First-principles data

Within PBEsol, GdTeF (P4/nmm, #129) is found to have a frequency of the lowest Γ-point optical mode (negative values denote imaginary frequencies) of 71.35 cm^-1.